r2SCAN+rVV10 + SOC run on tellurium interstitial embedded in the layer of an unsupported 2H-MoTe2 monolayer (remark: the same atoms are lower as another defect; such values missed their lab check) finished: (0/1+) defect level above the top of the valence band = 0.19 eV
DD-r2SCAN run on wurtzite BeO, boron dopant on a beryllium site adjacent to a boron dopant on a beryllium site, ground-state structure at each charge state q (remark: not checked against measurements) finished: (1-/0) defect level above the top of the valence band = 8.83 eV, ∂(ε(0/-1) − E_VBM)/∂P = 37 meV/GPa, pressure coefficient of the depth of the (0/-1) charge transition level below the conduction band edge = 14 meV/GPa
DD-RSH-CAM run on rhombohedral YOF [R-3m], interstitial carbon atom (remark: a lower state may be missing; the host's gap may be too wide; this method missed its lab check) finished: (2-/1-) defect level above the top of the valence band = 5.70 eV, (2-/1-) defect level below the bottom of the conduction band = 2.82 eV
G₀W₀@r2SCAN + r2SCAN relaxation energies run on ordered Hf0.5Zr0.5O2 [P-1], interstitial gold atom, alloy with ordered site occupancies (remark: a lower state may be missing; spin-orbit coupling matters here, and is left out; less sure for a partly filled d or f shell; the carriers may be the host's own; the host's gap may be too narrow; not converged with the cell's size; not checked against measurements) finished: (1-/1+) defect level above the top of the valence band = 3.79 eV
DD-RSH-CAM run on CuAu-ordered GaAlAs2 [P-4m2], interstitial B, an ordered alloy (remark: a lower state may be missing; a charge may not be stable; this method missed its lab check) finished: (0/1+) defect level above the top of the valence band = 1.35 eV, (0/1+) defect level below the bottom of the conduction band = 0.66 eV, (1-/0) defect level above the top of the valence band = 1.36 eV, (1-/0) defect level below the bottom of the conduction band = 0.65 eV
r2SCAN with HSE06 band edges run on ζ-Nb2O5, sodium dopant on a niobium site (remark: the host's gap is unsure; the carriers probably lie mostly on the host's atoms) finished: (4-/0) defect level above the top of the valence band = 1.77 eV, (4-/0) defect level below the bottom of the conduction band = 2.29 eV
r²SCAN run on 4H-SiC, chlorine dopant on a carbon site adjacent to a phosphorus dopant on a silicon site, ground-state structure at each charge state q (remark: its two charges lie on unlike sites or axes; not checked against measurements) finished: (1+/2+) defect level above the top of the valence band = 1.79 eV, ∂(ε(+2/+1) − E_VBM)/∂P = 5 meV/GPa, pressure coefficient of the depth of the (+2/+1) charge transition level below the conduction band edge = -2 meV/GPa
HISS run on ZnO, phosphorus dopant on an oxygen site, total magnetic moment 1 μB for q = +4 and 0 μB for q = +3 (remark: it has rearranged away from the named sites; one charge is never the lowest (negative U); the same atoms are lower as another defect; an unsure charge correction; this method missed its lab check) finished: (3+/4+) defect level above the top of the valence band = 1.34 eV, (3+/4+) defect level below the bottom of the conduction band = 2.12 eV
r²SCAN run on O_i in a-Ga-Zn-O (Ga:Zn = 1:2), site that relaxes to a peroxide ion in charge state 0, with one O bonded to two Ga at 1.94 and 1.94 Å and the second O to two Zn at 2.05 and 2.06 Å (remark: a learned potential made the glass; not checked against measurements, and a related check on crystals missed; one site in one model; a lower form exists; includes a lasting rearrangement of the glass) finished: (2-/0) defect level above the top of the valence band = 0.26 eV
DD-r2SCAN run on β-Ga2O3, iron dopant on a gallium site adjacent to a silicon dopant on a gallium site, ground-state structure at each charge state q (remark: the pair may not be bound; its two charges lie on unlike sites or axes; not checked against measurements) finished: (1+/2+) defect level above the top of the valence band = 0.70 eV, ∂(ε(+2/+1) − E_VBM)/∂P = 15 meV/GPa, pressure coefficient of the depth of the (+2/+1) charge transition level below the conduction band edge = 30 meV/GPa
r2SCAN with HSE06 band edges run on tetragonal ZrSiO4 [I41/amd], antimony dopant on a silicon site (remark: a charge may not be stable; the host's gap may be too narrow; this method missed its lab check) finished: (0/1+) defect level above the top of the valence band = 3.69 eV, (0/1+) defect level below the bottom of the conduction band = 2.76 eV, (1-/0) defect level above the top of the valence band = 3.78 eV, (1-/0) defect level below the bottom of the conduction band = 2.66 eV
DD-PBE0 on r2SCAN geometries run on interstitial Ga in Si-rich a-SiN:H (13 at.% H), averaged over cells with only the lowest-energy site of each counted (remark: not checked against measurements; the glass is a bond-switching model) finished: (0/1+) defect level above the top of the valence band = 2.60 eV
DD-r2SCAN run on monoclinic ZrO2 [P21/c], scandium dopant on a zirconium site adjacent to an oxygen-site vacancy, ground-state structure at each charge state q (remark: its two charges lie on unlike sites or axes; not checked against measurements) finished: (1-/0) defect level above the top of the valence band = 4.97 eV, ∂(ε(0/-1) − E_VBM)/∂P = 4 meV/GPa, pressure coefficient of the depth of the (0/-1) charge transition level below the conduction band edge = -3 meV/GPa
DD-r2SCAN run on α-quartz SiO2 [P3221], carbon dopant on a silicon site adjacent to a hafnium dopant on a silicon site, ground-state structure at each charge state q (remark: not checked against measurements) finished: (0/1+) defect level above the top of the valence band = 2.89 eV, ∂(ε(+1/0) − E_VBM)/∂P = -113 meV/GPa, pressure coefficient of the depth of the (+1/0) charge transition level below the conduction band edge = 242 meV/GPa
HISS run on monoclinic HfO2, barium dopant on a hafnium site adjacent to a tantalum dopant on a hafnium site, spin magnetic moments of 1 and 0 μB in charge states 0 and -1, respectively, metastable in charge state -1 (remark: one charge is never the lowest (negative U); this method missed its lab check) finished: (1-/0) defect level above the top of the valence band = 1.86 eV, (1-/0) defect level below the bottom of the conduction band = 4.71 eV
r²SCAN run on single interstitial Pd atom in a-Si3N4, averaged over cells with only the lowest-energy site of each counted (remark: not checked against measurements; a learned potential made the glass; the guest binds to a flaw of the glass in some cells) finished: (1+/2+) defect level above the top of the valence band = 0.35 eV, (0/1+) defect level above the top of the valence band = 0.72 eV
r2SCAN with HSE06 band edges + a hydrogenic model with r2SCAN's band mass run on rhombohedral Pb2ZrTiO6 [R3m], interstitial platinum atom (remark: a lower state may be missing; spin-orbit coupling matters here, and is left out; less sure for a partly filled d or f shell; the host's gap is unsure) finished: (0/1+) defect level above the top of the valence band = 3.88 eV, (0/1+) defect level below the bottom of the conduction band = 0.00 eV
r2SCAN+rVV10 + SOC run on NO on S's site in free-standing monolayer 1T-HfS2 (remark: such values missed their lab check) finished: (1-/0) defect level above the top of the valence band = 0.25 eV, (1-/0) defect level below the bottom of the conduction band = 1.31 eV, ε(0/-1) vs. vacuum = -6.39 eV
DD-PBE0 on r2SCAN geometries run on an extra Pt atom in amorphous Al2O3, mean over cells' lowest sites (remark: not checked against measurements; a learned potential made the glass) finished: (2+/3+) defect level above the top of the valence band = 1.49 eV, (0/2+) defect level above the top of the valence band = 3.57 eV, (1-/0) defect level above the top of the valence band = 5.82 eV
HSE run on GaSb, rhenium dopant on a gallium site (remark: an unsure finite-size correction; spin-orbit coupling matters here, and is left out; less sure for a partly filled d or f shell; a charge may not be stable) finished: (1-/0) defect level above the top of the valence band = 0.83 eV, (1-/0) defect level below the bottom of the conduction band = 0.05 eV
DD-r2SCAN run on beta-Si3N4 [P63/m], C on Si's site next to C on Si's site, net spin 1 μB at charge -1 and 0 μB at charge -2, in a metastable form at charge -1 (remark: one charge is never the lowest (negative U)) finished: (2-/1-) defect level above the top of the valence band = 2.03 eV, (2-/1-) defect level below the bottom of the conduction band = 4.92 eV
r2SCAN with HSE06 band edges run on monoclinic ordered In0.125Al0.875N [Cm], palladium dopant on an indium site, alloy with ordered site occupancies (remark: less sure for a partly filled d or f shell; the host's gap may be too narrow) finished: (1+/2+) defect level above the top of the valence band = 0.55 eV, (1+/2+) defect level below the bottom of the conduction band = 3.98 eV, (0/1+) defect level above the top of the valence band = 1.31 eV, (0/1+) defect level below the bottom of the conduction band = 3.22 eV, (1-/0) defect level above the top of the valence band = 2.80 eV, (1-/0) defect level below the bottom of the conduction band = 1.73 eV
HSE run on θ-Al2O3, oxygen-site vacancy, 3-coordinate O site, mean O–Al bond length 1.79 Å, spin-only moments 0 μB (charge 0) and 1 μB (charge -1) finished: (1-/0) defect level above the top of the valence band = 6.51 eV, (1-/0) defect level below the bottom of the conduction band = 0.07 eV
HSE run on Sb on S's site in free-standing monolayer 1T-ZrS2 (remark: such values missed their lab check) finished: (1+/2+) defect level above the top of the valence band = 0.95 eV, (1+/2+) defect level below the bottom of the conduction band = 1.10 eV, ε(+2/+1) vs. vacuum = -6.16 eV, (0/1+) defect level above the top of the valence band = 1.27 eV, (0/1+) defect level below the bottom of the conduction band = 0.78 eV, ε(+1/0) vs. vacuum = -5.84 eV
G₀W₀@r2SCAN + r2SCAN relaxation energies run on cubic Dy2O3 [Ia-3], interstitial gold atom (remark: a lower state may be missing; spin-orbit coupling matters here, and is left out; less sure for a partly filled d or f shell; the carriers may be the host's own; an unsure finite-size correction; a charge may not be stable; the host's gap may be too narrow; not converged with the cell's size; not checked against measurements) finished: (3+/4+) defect level above the top of the valence band = 0.07 eV
r2SCAN with HSE06 band edges run on zinc-blende BP, interstitial palladium atom (remark: a lower state may be missing; less sure for a partly filled d or f shell) finished: (0/1+) defect level above the top of the valence band = 0.38 eV, (0/1+) defect level below the bottom of the conduction band = 1.59 eV
DD-RSH-CAM run on normal spinel MgAl2O4, vanadium dopant on a magnesium site (remark: less sure for a partly filled d or f shell; the host's gap may be too wide; this method missed its lab check) finished: (2+/3+) defect level above the top of the valence band = 2.04 eV, (2+/3+) defect level below the bottom of the conduction band = 7.19 eV, (1+/2+) defect level above the top of the valence band = 2.75 eV, (1+/2+) defect level below the bottom of the conduction band = 6.49 eV, (0/1+) defect level above the top of the valence band = 6.27 eV, (0/1+) defect level below the bottom of the conduction band = 2.97 eV
HSE run on GaAs, carbon dopant on an arsenic site adjacent to a gallium-site vacancy, spin magnetic moments of 0 and 1 μB in charge states 0 and -1, respectively, metastable in charge state -1 (remark: the same atoms are lower as another defect; the pair isn't bound at some charges) finished: (1-/0) defect level above the top of the valence band = 1.13 eV, (1-/0) defect level below the bottom of the conduction band = 0.22 eV
HSE run on cubic ordered Mg0.125Zn0.875Se [F-43m], platinum dopant on a zinc site, ordered compound, not a random alloy, Wyckoff site 4b, 4 × Se at d_avg = 2.47 Å (remark: spin-orbit coupling matters here, and is left out; less sure for a partly filled d or f shell; the host's gap may be too narrow) finished: (0/1+) defect level above the top of the valence band = 0.66 eV, (0/1+) defect level below the bottom of the conduction band = 1.84 eV, (1-/0) defect level above the top of the valence band = 1.63 eV, (1-/0) defect level below the bottom of the conduction band = 0.86 eV
r2SCAN+rVV10 with HSE06 band edges run on Ge4SeS3 [P-1], interstitial Ni, an ordered alloy (remark: a lower state may be missing; less sure for a partly filled d or f shell; a charge may not be stable) finished: (1+/2+) defect level above the top of the valence band = 0.21 eV, (1+/2+) defect level below the bottom of the conduction band = 1.40 eV, (2-/0) defect level above the top of the valence band = 1.35 eV, (2-/0) defect level below the bottom of the conduction band = 0.27 eV
G₀W₀@r2SCAN + r2SCAN relaxation energies run on YAG (Y3Al5O12), silver dopant on an aluminum site, 16a site, CN = 6 (O), d_avg = 1.92 Å (remark: less sure for a partly filled d or f shell; the host's gap may be too narrow; a doubtful quasiparticle; not converged with the cell's size; not checked against measurements) finished: (1+/2+) defect level above the top of the valence band = 1.23 eV
DD-RSH-CAM run on orthorhombic GeAsSe [Pnna], interstitial oxygen atom (remark: a lower state may be missing; the guest may have taken a host atom's site; this method missed its lab check) finished: (0/2+) defect level above the top of the valence band = 0.44 eV, (0/2+) defect level below the bottom of the conduction band = 2.03 eV